First-principles data

Within ωB97M-V//ωB97X-D3(BJ), the gas-phase dissociation InMe(SMe)⁺ → In(SMe) + CH3⁺ (remark: not checked against measurements) is found to have a dissociation energy at 0 K of 4.32 eV. the gas-phase dissociation Mo(CO)3⁺ → Mo(CO)2⁺ + CO was studied in ωB97M-V//ωB97X-D3(BJ) (remark: not checked against measurements; unsure, as CCSD(T) disagrees), where its dissociation energy at 0 K equals 1.27 eV.